compound & space group & theory & result & measured \\
\hline
iron palladium & P-6m2, #187 & PBEsol & polycrystalline longitudinal sound velocity 5.360 km/s; shear sound speed (polycrystalline) 2.693 km/s; Debye characteristic temperature from elastic data 380.4 K & - \\
bismuth(III) oxide & Fd-3m, #227 & HSE06@PBE & theoretical band-gap energy 3.89 eV & Bi2O3 (phase not stated): band gap 2.8 eV (n-type electrode) \\